1. AlMe2(OiPr) adsorbed on fluorinated monoclinic ZrO2(-111), with 18.0 F per nm², adsorbed as the whole molecule, 0.75 per square nanometre: r2SCAN+rVV10 (remark: the surface is metastable, as it has a lower form; a bond of the surface opens) shortest bond from adsorbate O to surface Zr 2.11 Å, shortest bond from adsorbate Al to surface F 1.83 Å, largest change in Al-O bond length on adsorption 0.198 Å, largest change in C-O bond length on adsorption 0.082 Å, largest change in C-C bond length on adsorption -0.011 Å